Simulation summary

We ran r2SCAN meta-GGA on a N–Mg defect pair (N(B)–Mg(B)) in h-boron nitride (space group P63/mmc, No. 194) (at the measured lattice, charge -1, atom: N with 2 B at 1.38 to 1.39 Å and 1 Mg at 1.91 Å, 1.6 Å from the defect) and found that its Bader charge of N (ground state) is -2.20 e and its change in the Bader charge of N (from the perfect crystal) is 0.02 e.
When a surface N atom (bonded to H and Ti, and to N of the adsorbate; 1.1 Å above the adsorbate-free surface's top heavy atom) beside adsorbed atomic N on TiN(111) slab capped by a complete layer of NH in place of the next N plane (surface concentration Γ = 1.08 nm⁻²) is calculated with r2SCAN on r2SCAN+rVV10 geometries (remark: an idealized termination; a bond of the surface opens), the Bader charge of N (ground state) is -0.68 e and the Bader charge of N (with the core hole, counting its charge) is -0.84 e.
We ran r2SCAN meta-GGA on a vacancy–Ga defect pair (V(Al)–Ga(Al)) in AlN (aluminum nitride) (q = -3) and found that its Bader charge of N (one atom 1.3 Å from the defect's centre) is -2.09 e, its Bader charge of N (one atom 2.1 Å from the defect's centre) is -2.21 e, its Bader charge of N (mean over 2 atoms 2.6 Å from the defect's centre) is -2.34 e, its Bader charge of Al (mean over 4 atoms 2.7 Å from the defect's centre) is 2.41 e, its Bader charge of N (mean over 2 atoms 3.1 Å from the defect's centre) is -2.25 e and its Bader charge of N (one atom 3.7 Å from the defect's centre) is -2.37 e.
When a surface N atom (bonded to 2 H and Hf, and to N of the adsorbate; 1.1 Å above the adsorbate-free surface's top heavy atom) beside reacted NF3 (split into F2N (on N) and F (on Hf)) on aminated (001) surface of monoclinic HfO2 with 3.8 bridging NH2 and 3.8 bridging OH groups per nm² (surface concentration Γ = 0.95 nm⁻²) is calculated with r2SCAN on r2SCAN+rVV10 geometries (remark: the surface is metastable, as it has a lower form; other products may be lower), the Bader charge of N (ground state) is -0.81 e and the Bader charge of N (with the core hole, counting its charge) is -0.95 e.